We ran PBEsol ΔSCF on r2SCAN+rVV10 geometries on a surface Ti atom (bonded to 5 N, and to O of the adsorbate; 0.1 Å below the adsorbate-free surface's top heavy atom) beside intact adsorbed EtOH on TiN(100) (clean surface) (0.86 nm⁻² coverage) (remark: its lab check passed, but had no case like this) and found that its EB(Ti 2p3/2) − EB(substrate Ti 2p3/2) is 0.13 eV.